Formula & Theory & Remark & Result \\
\hline
SnO/MoS2 van der Waals heterostructure & r²SCAN+rVV10 & - & binding energy 13.8 meV/Å²; spacing 3.65 Å; interface dipole -0.165 eV \\
hexagonal Mg(0001) on a tetragonal AlInP2(112) [zincblende (110)] substrate & r²SCAN+rVV10 & this method failed a lab check: work of separation & work of separation 1.04 J/m² \\